NaCuH2Se2 [C2, no. 5]
functional: PBEsol
average distance from the Se site to its first coordination shell: 1.508 Å

TiCr2NbO8 [Cmmm], at 4 GPa
functional: PBE
volume per atom: 10.4 Å3/atom

Al8P7As [Pmm2, no. 25]
functional: PBE
lattice parameter a: 3.914 Å
lattice parameter b: 7.830 Å
c: 11.05 Å
theoretical density: 2.488 g/cm^3
avg. NN distance rNN: 2.388 Å
min. P–1NN distance: 2.381 Å

Bi2FeAlO6 [R3], +2.4% biaxial strain in the (11-20) plane, other dimensions held
functional: revTPSS
remark: doubtful
reciprocal of the direction-averaged inverse hole effective mass: 2.484 m0

ScInN2 [P4/mmm, no. 123], [110] axis strained uniaxially by +3.6%
functional: PBE
lattice parameter a: 3.292 Å
c: 4.597 Å
theoretical density: 6.263 g/cm^3
avg. NN distance rNN: 2.277 Å
min. N–1NN distance: 2.277 Å
longest N–neighbour distance in the first coordination sphere: 2.378 Å

FePt2Cu [P4/mmm]
functional: PBEsol
remark: not the ground state; doubtful
DOS within ~0.2 eV of EF: 0.758 states/eV per atom

Rb3MgCo2F9 [P4/mmm, no. 123]
functional: PBE+U
lattice parameter a: 4.123 Å
c: 12.71 Å

TaBi2SbO10 [P4mm, no. 99], at the lattice parameters of TaNb2SbO10
functional: PBEsol
computed Eg: 0.00 eV

Ge2HfSiN4O2 [P1, no. 1], [010] axis strained uniaxially by +1%
functional: HSE06@PBE
computed minimum direct energy gap: 4.193 eV

AlBP2 [Cm, no. 8]
functional: PBEsol
volume per atom: 17.2 Å3/atom

WMo3 [P4/mmm, no. 123]
functional: PBEsol
product of resistivity and electron mean free path along the c direction: 6.849 10⁻¹⁶ Ω m²

ReSeTe [R3m, no. 160]
functional: r²SCAN
DOS within ~0.2 eV of EF: 0.755 states/eV per atom
⟨vF⟩: 3.240 10⁵ m/s

W2SSe3 [C2/m, no. 12], under biaxial strain of +3% in the (100) plane, other dimensions fixed
functional: MACE-MPA-0+D3(BJ) (machine-learned potential)
strain-induced change in total energy: 27.04 meV/atom
average of the two in-plane principal stresses (tension taken as positive): 6.816 GPa

NbTa2C2Si [P-3m1, no. 164]
functional: MACE-MPA-0 (machine-learned potential)
Hill-averaged shear modulus GH: 63.70 GPa
Young's modulus E in the Hill approximation: 170.9 GPa
c11: 298.3 GPa
c12: 121.0 GPa
c13: 140.9 GPa
c33: 222.7 GPa

bismuth(III) selenide [Pnma, no. 62], biaxially strained by -1.6% in the (010) plane
functional: HSE06@PBE
computed minimum direct energy gap: 1.270 eV
experiment: unstrained Bi2Se3 (tetradymite, R-3m): band gap 0.27 eV (298 K)

Rb3CrF6 [I4/mmm]
functional: PBEsol
maximum atom-resolved spin moment: 2.798 Bohr magnetons

TaTiSiGe [Pm]
functional: PBEsol
volume per atom: 15.3 Å3/atom

Cd4Se3Te [R-3m, no. 166]
functional: PET-MAD-S 1.6 (machine-learned potential)
formation energy from the elements: -0.59 eV atom⁻¹

Ba4SrZr5O15 [Cmmm, no. 65], under biaxial strain of +2.25% in the (001) plane, other dimensions fixed
functional: rigid-ion Morse (force field)
strain-induced change in total energy: 19.53 meV/atom
average of the two in-plane principal stresses (tension taken as positive): 8.812 GPa

beta-quartz GeO2 [P6222]
functional: HSE06@PBE
computed minimum direct energy gap: 5.161 eV
experiment: GeO2 (rutile, P42/mnm): band gap 4.68 eV

FeCoPd [Imm2, no. 44]
functional: PBEsol
formation energy from the elements: 0.06 eV atom⁻¹

SnAlGe2 [Pmm2, no. 25]
functional: PBE
computed Eg: 0.00 eV

TaMoSe4, sheet
functional: PET-MAD-S 1.6 (machine-learned potential)
lowest zone-centre optic mode frequency (negative when imaginary): 90.15 cm^-1

CrWHfN3 [P3m1, no. 156]
functional: PBE
remark: not the ground state; doubtful: the run may have ended in a false, metastable or unconverged electronic or spin state
net magnetic moment μ: 0.01 Bohr magnetons per atom